Task: estimate the rev-vdW-DF2 result for HCOO on Ru(0001) precovered with C(CH2)3 (trimethylenemethane) at 2.9 per nm² (1.02 nm² cell, tmm: trimethylenemethane).
Answer: shortest interfacial O–Ru bond, adsorbate O to surface Ru 2.13 Å, r(O–C) within the adsorbate 1.26 Å and r(C–H) within the adsorbate 1.11 Å